First-principles data

formula & space group & case & theory & remark & result \\
\hline
orthorhombic Na$_{9}$Sn$_{4}$ & Cmcm & +3% biaxial strain in the (001) plane & PET-MAD-S 1.6 (machine-learned potential) & - & energy relative to the unstrained cell 8.019 meV/atom; mean in-plane stress, positive in tension 1.450 GPa \\
perovskite GdScO$_{3}$ & - & -1.5% biaxial strain in the (001) plane, other dimensions held & SevenNet-0 (machine-learned potential) & - & energy relative to the unstrained cell 6.705 meV/atom; mean in-plane stress, positive in tension -5.762 GPa \\
monoclinic SnSi$_{3}$CGe$_{3}$ & Cm & +0.75% uniaxial strain along [010] & GFN1-xTB (tight binding) & - & energy relative to the unstrained cell 0.248 meV/atom; uniaxial stress, positive in tension 0.668 GPa \\
tetragonal InHF$_{2}$ & P4/mmm & +3% biaxial strain in the (001) plane & PET-OMAD-S (machine-learned potential) & - & energy relative to the unstrained cell 21.11 meV/atom; mean in-plane stress, positive in tension 6.377 GPa \\
tetragonal CrAu$_{4}$ & I4/m & +1% uniaxial strain along [100], other dimensions held & MACE-MPA-0 (machine-learned potential) & - & energy relative to the unstrained cell 0.900 meV/atom; uniaxial stress, positive in tension 1.615 GPa \\
rock salt AgCl & Fm$\bar{3}$m & +0.75% uniaxial strain along [110] & GFN1-xTB (tight binding) & - & energy relative to the unstrained cell 0.033 meV/atom; uniaxial stress, positive in tension 0.074 GPa \\
trigonal TaNbC & P3m1 & +2% uniaxial strain along [1-100] & PET-OMAD-S (machine-learned potential) & - & energy relative to the unstrained cell 4.771 meV/atom; uniaxial stress, positive in tension 5.421 GPa \\
SnS2 & - & sheet, +4.5% biaxial strain in its plane & DFT (LDA) & - & energy relative to the unstrained cell 39.55 meV/atom; mean in-plane stress, positive in tension 3.507 N/m \\
tetragonal Mg$_{2}$SSe & P$\bar{4}$m2 & +2% biaxial strain in the (001) plane & MACE-MPA-0+D3(BJ) (machine-learned potential) & - & energy relative to the unstrained cell 2.706 meV/atom; mean in-plane stress, positive in tension 0.862 GPa \\
moissanite-6H (SiC) & - & -1.5% uniaxial strain along [0001] & PET-OMat-S (machine-learned potential) & - & energy relative to the unstrained cell 4.065 meV/atom; uniaxial stress, positive in tension -8.204 GPa \\
Mo$_{2}$SeTe$_{3}$ & - & nanosheet, +0.5% uniaxial strain in its plane, at right angles to a shortest lattice vector & PET-OMAD-S (machine-learned potential) & - & energy relative to the unstrained cell 0.237 meV/atom; uniaxial stress, positive in tension 0.444 N/m \\
orthorhombic Pb$_{3}$ZrTi$_{2}$O$_{9}$ & Pmm2 & -4.5% biaxial strain in the (010) plane & PET-OMat-S+D3(BJ) (machine-learned potential) & - & energy relative to the unstrained cell 34.80 meV/atom; mean in-plane stress, positive in tension -10.33 GPa \\
SnGeBi$_{4}$Te$_{8}$ & - & nanosheet, +2% uniaxial strain along a shortest lattice vector, other dimensions held & PET-OMAD-S (machine-learned potential) & - & energy relative to the unstrained cell 1.713 meV/atom; uniaxial stress, positive in tension 1.165 N/m \\
orthorhombic Au$_{3}$PdCu$_{4}$Sn$_{4}$ & Amm2 & -1.5% uniaxial strain along [100] & DFT (PBE) & doubtful & energy relative to the unstrained cell 1.662 meV/atom \\
monoclinic HfZr$_{3}$N$_{4}$ & C2/m & +0.8% uniaxial strain along [010] & SevenNet-0 (machine-learned potential) & - & energy relative to the unstrained cell 0.561 meV/atom; uniaxial stress, positive in tension 1.846 GPa \\
orthorhombic VTa$_{2}$NbS$_{8}$ & Pmmm & -2% biaxial strain in the (001) plane & DFT (PBEsol) & doubtful & energy relative to the unstrained cell 14.76 meV/atom \\
tetragonal Li$_{2}$LuCl$_{5}$ & I4/m & -0.75% uniaxial strain along [110] & MACE-MPA-0+D3(BJ) (machine-learned potential) & - & energy relative to the unstrained cell 0.114 meV/atom; uniaxial stress, positive in tension -0.210 GPa \\
CuPt-ordered GaAlAs2 & R3m & +1% biaxial strain in the (0001) plane & PW91 & - & energy relative to the unstrained cell 2.157 meV/atom; mean in-plane stress, positive in tension 1.457 GPa \\
InGaP2 & P3m1 & +1.8% shear strain between [1-100] and [11-20] & DFT (r2SCAN) & - & energy relative to the unstrained cell 0.979 meV/atom; shear stress 0.755 GPa \\
tetragonal CuInGeSe$_{4}$ & I$\bar{4}$ & -2% biaxial strain in the (001) plane & DFT (r2SCAN) & - & energy relative to the unstrained cell 2.668 meV/atom; mean in-plane stress, positive in tension -0.801 GPa \\
monoclinic In$_{2}$Ga$_{3}$Al$_{3}$N$_{8}$ & Pm & +2.25% shear strain between [001] and [010] & DFT (PBE) & - & energy relative to the unstrained cell 1.439 meV/atom; shear stress 1.664 GPa \\
greenockite (CdS) & - & -1.6% uniaxial strain along [11-20] & Stillinger-Weber (force field) & - & energy relative to the unstrained cell 2.130 meV/atom; uniaxial stress, positive in tension -1.728 GPa \\
La4Ni3O8 & I4/mmm & +2% biaxial strain in the (100) plane, other dimensions held & DFT (PBE) & - & energy relative to the unstrained cell 9.256 meV/atom; mean in-plane stress, positive in tension 5.331 GPa \\
MgSiO3 & R3c & -2.4% uniaxial strain along [1-100], other dimensions held & rigid-ion Morse (force field) & - & energy relative to the unstrained cell 7.263 meV/atom; uniaxial stress, positive in tension -11.27 GPa \\
tetragonal TiNb$_{3}$CN$_{3}$ & P4/mmm & -1% biaxial strain in the (001) plane & DFT (r2SCAN) & doubtful & energy relative to the unstrained cell 4.559 meV/atom \\
orthorhombic ZrTiO$_{4}$ & Cmmm & +1.6% biaxial strain in the (100) plane & PET-MAD-S 1.6 (machine-learned potential) & - & energy relative to the unstrained cell 9.310 meV/atom; mean in-plane stress, positive in tension 7.850 GPa \\
CuAu-ordered Ga$_{2}$AsSb & P$\bar{4}$m2 & -1% uniaxial strain along [001] & DFT (PBEsol) & - & energy relative to the unstrained cell 0.521 meV/atom; uniaxial stress, positive in tension -0.635 GPa \\
orthorhombic MgZn$_{2}$O$_{3}$ & Imm2 & +1% biaxial strain in the (001) plane & rigid-ion Morse (force field) & - & energy relative to the unstrained cell 0.510 meV/atom; mean in-plane stress, positive in tension 0.662 GPa \\
monoclinic GeSiN$_{2}$O & P2$_{1}$ & +0.75% biaxial strain in the (100) plane & DFT (PBEsol) & doubtful: it includes the strain energy of another functional's geometry & energy relative to the unstrained cell 1.904 meV/atom \\
tetragonal Cd$_{3}$SeTe$_{2}$ & I$\bar{4}$m2 & -1.2% uniaxial strain along [100] & PET-OMAD-S (machine-learned potential) & - & energy relative to the unstrained cell 0.598 meV/atom; uniaxial stress, positive in tension -0.501 GPa \\
hexagonal Zr$_{6}$GaSn & P$\bar{6}$m2 & -1% biaxial strain in the (0001) plane & PET-OMat-S (machine-learned potential) & - & energy relative to the unstrained cell 2.477 meV/atom; mean in-plane stress, positive in tension -1.957 GPa \\
Co & Fm-3m & +1.5% uniaxial strain along [111] & MEAM (force field) & - & energy relative to the unstrained cell 2.110 meV/atom; uniaxial stress, positive in tension 4.061 GPa \\